DFT results

- bare TiN(100), tetrakis(dimethylamido)zirconium adsorbed on a full inhibitor layer of bis(dimethylamino)dimethylsilane (bound by SiMe2(NMe2)2 → SiC4H12N* + C2H6N*; 1.1 per nm²), 1.78 nm² cell, gas at 10 Pa: transition-state theory on r²SCAN+rVV10 (remark: not checked against measurements; with estimated vibrations) log10 of the equilibrium fractional coverage by the intact molecule, ignoring reactions (250 °C) -7.6
- bare Mo(110) slab, MoO2Cl2 adsorbed on a full inhibitor layer of 2,2,6,6-tetramethyl-3,5-heptanedione (enol) (bound by Hthd → C11H19O2* + ½ H2; 1.3 per nm²), less one molecule per cell,, 1.54 nm² supercell, gas pressure 10 Pa: transition-state theory on optB88-vdW//r²SCAN+rVV10 (remark: not checked against measurements; with estimated vibrations) log10 of the equilibrium fractional coverage by the intact molecule, ignoring reactions (400 °C) 0.0
- non-crystalline Si3N4 with 4.3 surface NH2 and 4.3 surface NH per square nanometer, tricarbonyl(trimethylenemethane)ruthenium adsorbed on a full inhibitor layer of butyltrihydroxysilane (bound by Si(nBu)(OH)3 + NH2* → SiC4H11O3* + NH3; 3.4 per nm²), 1.16 nm² supercell, gas pressure 10 Pa: transition-state theory on rev-vdW-DF2//r²SCAN+rVV10 (remark: not checked against measurements; one patch of a glass that a learned potential made; the slab has a lower form; with estimated vibrations) log10 of the equilibrium fractional coverage by the intact molecule, ignoring reactions (250 °C) -10.0
- bare Ru(0001) slab, TiCl4 adsorbed on a full inhibitor layer of butanethiol (bound by BuSH → C4H9S* + ½ H2; 5.7 per nm²), less one molecule per cell,, 1.57 nm² supercell, gas pressure 10 Pa: transition-state theory on rev-vdW-DF2//r²SCAN+rVV10 (remark: not checked against measurements; each molecule is taken to wait as the bound ion; it binds more strongly between the inhibitors; the adsorbed precursor is ionized, so this holds only at about one per cell; with estimated vibrations) log10 of the equilibrium fractional coverage by the intact molecule, ignoring reactions (250 °C) -5.0